Simulation summary

| Compound | Functional | Remark | Valence offset (film less substrate) [eV] | Conduction offset (film less substrate) [eV] |
|---|---|---|---|---|
| cubic GaAs(110) covered by orthorhombic K₂SO₄(100) | r²SCAN+rVV10 with HSE06 band edges | - | -3.08 | 3.19 |
| P42/nmc HfO2(001) on C2/m MgV2O6(10-1) | r²SCAN+rVV10 with HSE06 band edges | - | -0.0324 | 2.29 |
| F-43m ZnTe(110) on P21/m HfSe3(001) | r²SCAN+rVV10 with HSE06 band edges | - | 0.338 | 1.55 |
| orthorhombic Sr₃As₄(010) covered by cubic CuBr(110) | r²SCAN+rVV10 with HSE06 band edges | - | -0.894 | 0.163 |
| tetragonal ZrO₂(101) covered by InSe(0001) [P-6m2] | r²SCAN+rVV10 with HSE06 band edges | - | 2.55 | -2.04 |
| hexagonal Ba₄Ta₂O₉(0001) covered by rhombohedral CrCl₃(0001) | r²SCAN+rVV10 with HSE06 band edges | - | -2.31 | -4.00 |
| tetragonal InGaAs₂(100) [zincblende (110)] covered by orthorhombic ScAlN₂(010) [wurtzite (10-10)] | r²SCAN+rVV10 with HSE06 band edges | - | -1.78 | 1.87 |
| cubic SrO(100) covered by tetragonal Si₃Ge(110) [diamond structure (100)] | r²SCAN+rVV10 with HSE06 band edges | - | 3.00 | -0.947 |
| monoclinic In₂Ge₂O₇(010) covered by orthorhombic SrN₆(113) | r²SCAN+rVV10 with HSE06 band edges | - | 0.681 | 1.72 |
| tetragonal HfSiO₄(101) covered by tetragonal BaAl₂Te₄(100) | r²SCAN+rVV10 with HSE06 band edges | - | 2.92 | -2.36 |
| hexagonal MoSe₂(0001) covered by trigonal Ba₃MgNb₂O₉(0001) | r²SCAN+rVV10 with HSE06 band edges | - | 0.152 | 3.01 |
| cubic TbNiSb(110) covered by cubic La₂Zr₂O₇(110) | r²SCAN+rVV10 with HSE06 band edges | 4f levels left out | -3.85 | 1.25 |
| P63/mmc TlInS2(0001) on I41/a SrZnF4(112) | r²SCAN+rVV10 with HSE06 band edges | - | 6.17 | -0.705 |
| tetragonal BiOF(001) covered by SnSe(010) [Cmcm] | r²SCAN+rVV10 with HSE06 band edges | - | 3.09 | -0.625 |
| cubic Dy₂O₃(110) covered by tetragonal Ga₂AsP(112) [zincblende (110)] | r²SCAN+rVV10 with HSE06 band edges | 4f levels left out | 3.44 | -0.297 |
| F-43m BeS(110) on Immm K2PtS2(001), fit 3 | r²SCAN+rVV10 with HSE06 band edges | - | -3.17 | -1.50 |
| trigonal Mg₃Nb₆O₁₁(01-12) covered by tetragonal CdSnP₂(101) | r²SCAN+rVV10 with HSE06 band edges | - | -0.0339 | -0.0164 |
| orthorhombic BaGeO₃(001) covered by tetragonal TaBO₄(110) | r²SCAN+rVV10 with HSE06 band edges | - | -1.26 | -1.47 |
| I4/mmm Cs2HgO2(110) on P21/c La2SiO5(10-1) | r²SCAN+rVV10 with HSE06 band edges | - | 0.965 | -1.87 |
| cubic Ge(110) covered by tetragonal AgGaS₂(101) | r²SCAN+rVV10 with HSE06 band edges | - | -1.58 | 0.0193 |
| cubic Ge(100) covered by cubic AgCl(100), fit 4 | r²SCAN+rVV10 with HSE06 band edges | - | -1.43 | 0.254 |
| I23 Bi12GeO20(110) on Fd-3m Si(111) | r²SCAN+rVV10 with HSE06 band edges | - | -1.84 | 0.419 |
| orthorhombic PbZrO₃(011) covered by tetragonal MgF₂(100) | r²SCAN+rVV10 with HSE06 band edges | - | -4.30 | 1.80 |
| tetragonal Cu₂CdSiTe₄(001) covered by trigonal ZrS₂(0001) | r²SCAN+rVV10 with HSE06 band edges | - | -1.03 | -0.503 |
| trigonal Ge₂Sb₂Te₅(0001) covered by tetragonal CuBSe₂(110) | r²SCAN+rVV10 with HSE06 band edges | - | -0.873 | 1.14 |
| tetragonal ZnAl₂Te₄(100) covered by cubic AlSb(100) | r²SCAN+rVV10 with HSE06 band edges | - | 0.475 | -0.167 |
| orthorhombic CaSnO₃(100) covered by orthorhombic PtO₂(010) | r²SCAN+rVV10 with HSE06 band edges | - | 1.63 | -0.466 |
| Pm-3m TlBr(110) on P63/mmc MoTe2(0001) | r²SCAN+rVV10 with HSE06 band edges | - | -0.580 | 0.0622 |
| orthorhombic GdAlO₃(100) covered by orthorhombic NaAlF₄(010) | r²SCAN+rVV10 with HSE06 band edges | 4f levels left out | -3.57 | -1.11 |
| Pnma PbCl2(001) on P42/n Ag4SiO4(101) | r²SCAN+rVV10 with HSE06 band edges | - | -1.64 | 0.821 |
| tetragonal BaTiO₃(100) covered by cubic BAs(110), fit 3 | r²SCAN+rVV10 with HSE06 band edges | - | 1.74 | 0.206 |
| R-3m KNdTe2(0001) on Fd-3m Si(100), fit 3 | r²SCAN+rVV10 with HSE06 band edges | 4f levels left out | -0.418 | 0.0551 |